Calculated properties

* 4H-SiC [P63mc], Be on C's site, 4H polytype, charge +3, spin 1/2, on the quasi-cubic site of C, about C1 symmetry: PBEsol on HSE06 geometries net spin on all the Be atoms 0.10 electrons, net spin on all the C atoms 0.30 electrons, net spin on all the Si atoms 0.61 electrons
* diamond cubic Si, point defect Be_Si, -1 charge state, S = 1/2, symmetry close to Cs: DD-PBE0 on HSE06 geometries (remark: probably depends on the cell's size) net spin on all the Be atoms 0.09 electrons, net spin on all the Si atoms 0.91 electrons
* wurtzite GaN [P63mc], (Be_Ga + In_Ga) complex, defect charge 0, electron spin 1/2, point symmetry ~C1: r2SCAN on HSE06 geometries net spin on all the Be atoms 0.00 electrons, net spin on all the Ga atoms -0.02 electrons, net spin on all the In atoms 0.00 electrons, net spin on all the N atoms 1.02 electrons